Simulation summary

compound; symmetry; theory; remark; result
La2InFeO6; R-3; PBEsol+DMFT; not the ground state; "largest lasting magnetic moment of any d shell in the paramagnetic regime 4.688 μ_B; maximum instantaneous local moment of a d shell 4.717 μ_B"
ε-Ag3Sn; Pmmn; HISS; -; DOS near EF (about ±0.2 eV) 0.203 states/eV per atom